Calculated properties

Calculations on a Be interstitial (Be_{i}) in Si (charge +2, Td symmetry, atom: the defect's Be, with 10 Si as neighbours) with DFT-r2SCAN yield an on-site force constant (stiffest axis, with all other atoms held) of 1.85 eV/Å², an on-site force constant (middle axis, with all other atoms held) of 1.82 eV/Å² and an on-site force constant (softest axis, with all other atoms held) of 1.80 eV/Å².
Calculations on the P–Ge complex (PSi–GeSi) in α-quartz SiO2 in P3_221, trigonal (charge +1, C1 symmetry, atom: the defect's P, with 4 O as neighbours) with DFT-r2SCAN yield an on-site force constant (stiffest axis, with all other atoms held) of 69.0 eV/Å², an on-site force constant (middle axis, with all other atoms held) of 65.6 eV/Å² and an on-site force constant (softest axis, with all other atoms held) of 63.0 eV/Å².